gaseous RuHF4 | PBE0-D3(BJ) | broken-symmetry (BS) doublet energy referenced to the quartet 51.8 kJ mol⁻¹
gaseous WOBr | ωB97M-V//PBE0-D3(BJ) | energy of the broken-symmetry doublet relative to the quartet 46.5 kJ/mol